First-principles data

formula & space group & case & method & remark & result \\
\hline
Rh & Fm$\bar{3}$m, no. 225 & W randomly substituted for Rh, defect-to-lattice-site ratio 5.8:100 & PBEsol & - & typical nearest-neighbor distance d(W–W) 3.46 angstrom; typical nearest-neighbor distance from W to Rh 2.62 angstrom; typical nearest-neighbor distance d(Rh–Rh) 2.65 angstrom \\
NiSi & Pnma & randomly placed W atoms on Ni sites, 6.2 per 100 lattice sites, or 12% of the Ni sites & PBEsol & a cell changed shape, which a film might not allow & typical nearest-neighbor distance d(W–W) 3.39 angstrom; typical nearest-neighbor distance from W to Ni 2.69 angstrom; typical nearest-neighbor distance from W to Si 2.42 angstrom; typical nearest-neighbor distance d(Ni–Ni) 2.65 angstrom; typical nearest-neighbor distance from Ni to Si 2.27 angstrom; typical nearest-neighbor distance d(Si–Si) 2.59 angstrom \\
RhAl & Pm$\bar{3}$m, no. 221 & W randomly substituted for Rh, defect-to-lattice-site ratio 11.8:100, corresponding to 24% of the rhodium positions & PBEsol & - & typical nearest-neighbor distance d(W–W) 2.56 angstrom; typical nearest-neighbor distance from W to Rh 3.00 angstrom; typical nearest-neighbor distance from W to Al 2.60 angstrom; typical nearest-neighbor distance d(Rh–Rh) 2.96 angstrom; typical nearest-neighbor distance from Rh to Al 2.53 angstrom; typical nearest-neighbor distance d(Al–Al) 2.90 angstrom \\